{"formula": "Ca3PtPd2Ni6", "sg": "C2/m, No. 12", "case": "gold incorporated on the nickel sublattice, 1/18 substitution", "xc": "DFT-PBEsol", "remark": "doubtful: it relaxed to a cell whose proportions differ from the given one's by over 8%", "substitution energy E_sub [eV]": -0.58}
{"formula": "C54 TiSi2", "sg": "Fddd", "case": "Ni substituting for Ti, 1 in 12", "xc": "DFT (r2SCAN)", "substitution energy E_sub [eV]": 2.27}
{"formula": "AuSb4Te7", "sg": "P-3m1", "case": "Sn substituting for Sb (site 2 of 2), 1 in 12", "xc": "r²SCAN+rVV10", "substitution energy E_sub [eV]": -0.25}
{"formula": "ZnMn3O7", "sg": "R-3, No. 148", "case": "cadmium incorporated on the zinc sublattice, 1/4 substitution", "xc": "hybrid DFT (HSE06)", "remark": "not the ground state", "substitution energy E_sub [eV]": 0.98}
{"formula": "BaBi4O6Cl2", "sg": "I4/mmm, No. 139", "case": "sulfur incorporated on the chlorine sublattice, 1/4 substitution", "xc": "r²SCAN+D3(BJ)", "substitution energy E_sub [eV]": 1.75}
{"formula": "ordered SrZr0.5Ti0.5O3", "sg": "C2/m, No. 12", "case": "rubidium incorporated on the strontium sublattice, 1/6 substitution", "xc": "hybrid DFT (HSE06)", "remark": "doubtful: it includes the strain energy of another functional's geometry", "substitution energy E_sub [eV]": 5.83}
{"formula": "NbOI3", "sg": "C2", "case": "Mo substituting for Nb, 1 in 6", "xc": "rVV10", "substitution energy E_sub [eV]": 1.96}
{"formula": "T′-lanthanum cuprate", "sg": "I4/mmm, No. 139", "case": "selenium incorporated on the copper sublattice, 1/5 substitution", "xc": "hybrid DFT (HSE06)", "substitution energy E_sub [eV]": 0.47}
{"formula": "beta-SeO2", "sg": "Pmc21", "case": "Cd substituting for Se (site 1 of 2), 1 in 16", "xc": "r²SCAN+D3(BJ)-ATM", "substitution energy E_sub [eV]": 0.08}
{"formula": "SrAlNbO5", "sg": "C2/c, No. 15", "case": "tin incorporated on the niobium sublattice, 1/4 substitution", "xc": "DFT-PBEsol", "substitution energy E_sub [eV]": 6.02}
{"formula": "Sr5CaZn6", "sg": "C2/m, No. 12", "case": "lanthanum incorporated on the strontium sublattice (site 3 of 3), 1/15 substitution", "xc": "DFT-PBEsol", "substitution energy E_sub [eV]": -0.36}
{"formula": "ordered Hg0.875Zn0.125Te", "sg": "Pm, No. 6", "case": "arsenic incorporated on the tellurium sublattice (site 4 of 8), 1/16 substitution", "xc": "hybrid DFT (HSE06)", "remark": "doubtful: it includes the strain energy of another functional's geometry", "substitution energy E_sub [eV]": 1.21}
{"formula": "HfSnS4", "sg": "C2/m, No. 12", "case": "arsenic incorporated on the sulfur sublattice (next to 2 Hf and 1 Sn), 1/24 substitution", "xc": "r²SCAN+D3(BJ)", "substitution energy E_sub [eV]": 2.83}
{"formula": "LiLa2FeO6", "sg": "R-3, No. 148", "case": "iridium incorporated on the iron sublattice, 1/4 substitution", "xc": "mBEEF", "remark": "not the ground state; doubtful: it includes the strain energy of another functional's geometry", "substitution energy E_sub [eV]": 2.23}
{"formula": "LiNbO3-type zinc metagermanate", "sg": "R3c, No. 161", "case": "boron incorporated on the germanium sublattice, 1/8 substitution", "xc": "hybrid DFT (HSE06)", "remark": "doubtful: it includes the strain energy of another functional's geometry", "substitution energy E_sub [eV]": 1.59}
{"formula": "VMoC", "sg": "Pca2_1, No. 29", "case": "sulfur incorporated on the carbon sublattice, 1/8 substitution", "xc": "DFT (r2SCAN)", "substitution energy E_sub [eV]": 1.27}
{"formula": "epsilon-Fe5Al8", "case": "arsenic incorporated on the aluminum sublattice (12-fold site), 1/16 substitution", "xc": "BEEF-vdW", "remark": "doubtful: it includes the strain energy of another functional's geometry", "substitution energy E_sub [eV]": 1.20}
{"formula": "In7As5Sb2", "sg": "I-4m2", "case": "Pb substituting for In (site 4 of 4), 1 in 14", "xc": "DFT-PBEsol", "substitution energy E_sub [eV]": 1.07}
{"formula": "Ca2PdAl3", "sg": "P6_3/mmc, No. 194", "case": "sodium incorporated on the calcium sublattice, 1/12 substitution", "xc": "rev-vdW-DF2", "remark": "doubtful: it includes the strain energy of another functional's geometry", "substitution energy E_sub [eV]": 0.97}
{"formula": "Ir2Si", "sg": "Pnma", "case": "Li substituting for Si, 1 in 8", "xc": "PET-OMAD-S (machine-learned potential)", "substitution energy E_sub [eV]": 1.31}
{"formula": "Heusler TiCo2Al", "sg": "Fm-3m", "case": "W substituting for Ti, 1 in 8", "xc": "SevenNet-l3i5 (machine-learned potential)", "substitution energy E_sub [eV]": 1.91}
{"formula": "Mg7Sc", "sg": "Fm-3m, No. 225", "case": "yttrium incorporated on the scandium sublattice, 1/8 substitution", "xc": "hybrid DFT (HSE06)", "substitution energy E_sub [eV]": -0.03}
{"formula": "Ti3B4", "sg": "C2/m, No. 12", "case": "gold incorporated on the titanium sublattice (7-fold site), 1/15 substitution", "xc": "PET-OMAD-S (machine-learned potential)", "substitution energy E_sub [eV]": 2.72}
{"formula": "Ag2Cr2SiS6", "sg": "C2/m, No. 12", "case": "iodine incorporated on the sulfur sublattice (3-fold site), 1/18 substitution", "xc": "WC", "remark": "not the ground state; doubtful: it includes the strain energy of another functional's geometry", "substitution energy E_sub [eV]": 0.51}